Calculated properties

Task: estimate the HSEsol result for CdKAs in P63/mmc.
Answer: calculated band gap 0.5 eV

Q: What does r²SCAN+rVV10 give for Rb2Pt3Se4 in Fmmm?
A: The calculated band gap is 1.2 eV.

Task: estimate the HSE06 result for PbAu2Cl4 in P4/mmm.
Answer: calculated band gap 2.9 eV

Q: What does r²SCAN give for AgCr2Te3I in R-3m?
A: The calculated band gap is 0.0 eV.

Q: What does r²SCANh give for TiMg2Ca2SiO8 in Pmn21?
A: The calculated band gap is 6.2 eV.

Q: What does HSE06 give for LiNaGeO3 in Cc?
A: The calculated band gap is 5.2 eV.

Task: estimate the HSE06 result for Li4Cs2Te2Se in I4/mmm.
Answer: calculated band gap 3.1 eV

Q: What does HSE06 give for rhombohedral BiBaO3?
A: The calculated band gap is 0.8 eV.

Q: What does HSE06 give for RbBSe3 in P21/c?
A: The calculated band gap is 2.5 eV.

Q: What does r²SCAN+rVV10 give for HBr2 in P-1?
A: The calculated band gap is 2.5 eV.

Task: estimate the HSE06 result for KTlF4 in P3121.
Answer: calculated band gap 4.6 eV

Task: estimate the r²SCAN result for Ni2Sr in Fd-3m.
Answer: calculated band gap 0.0 eV